Calculated properties

We ran HSE06 on a Tc substitutional on Si (TcSi) in beta-Si3N4 (P63/m) (spin state with total moment 1 μB for defect charge +2 and 2 μB for defect charge +1) (remark: such barriers missed their lab check, and real ones can be far lower) and found that its classical capture barrier from the configuration-coordinate curves (hole capture at charge +1) is 0.08 eV and its Marcus capture barrier (hole capture at charge +1) is 0.08 eV.
We ran HSE06 on a Ba substitutional on Hf adjacent to a Ta substitutional on Hf (BaHf–TaHf) in monoclinic HfO2 (P21/c) (spin state with total moment 0 μB for defect charge +1 and 1 μB for defect charge 0) (remark: one charge is never the lowest (negative U); the host also self-traps holes; from an extrapolated curve; such barriers missed their lab check, and real ones can be far lower) and found that its classical capture barrier from the configuration-coordinate curves (hole capture at charge 0) is 0.18 eV and its Marcus capture barrier (hole capture at charge 0) is 0.25 eV.